cubic Ba1 F2 [No. 225], C1 (fluorite) structure, fully relaxed tensile deformation in the [100] direction
functional: DFT (r2SCAN)
length of the most stretched F–F bond at 0% tensile strain: 3.097 Å
length of the most stretched F–F bond at 1% tensile strain: 3.128 Å
length of the most stretched F–F bond at 2.5% tensile strain: 3.175 Å
length of the most stretched F–F bond at 5% tensile strain: 3.252 Å
length of the most stretched F–F bond at 7.5% tensile strain: 3.330 Å
length of the most stretched F–F bond at 10% tensile strain: 3.407 Å